We ran DFT-r2SCAN on Pd4GeSi (P4/mmm) and found that its calculated density is 9.165 g/cm3, its mean distance to the closest neighbouring atom is 2.471 Å, its a is 3.959 Å, its unit-cell parameter c is 6.083 Å and its average Pd-site bond length (4 nearest neighbors) is 2.497 Å.

When NiNb (P2₁/m, #11) is calculated with DFT-PBEsol, the calculated density is 9.098 g/cm3, the mean distance to the closest neighbouring atom is 2.561 Å, the a is 2.694 Å, the lattice parameter b is 4.333 Å, the unit-cell parameter c is 4.756 Å and the β angle of the conventional unit cell is 94.47 degrees.

When ordered In₀.₂₅Al₀.₇₅As₀.₅Sb₀.₅ (R3m, #160) is calculated with DFT-r2SCAN, the calculated density is 4.451 g/cm3, the mean distance to the closest neighbouring atom is 2.547 Å, the a is 4.270 Å, the unit-cell parameter c is 41.75 Å and the average As-site bond length (4 nearest neighbors) is 2.564 Å.

When KNa₂SbSeS₃ (Cm, #8) is calculated with DFT-r2SCAN, the calculated density is 2.947 g/cm3, the mean distance to the closest neighbouring atom is 2.581 Å, the a is 8.200 Å, the lattice parameter b is 9.703 Å, the unit-cell parameter c is 6.752 Å and the β angle of the conventional unit cell is 126.7 degrees.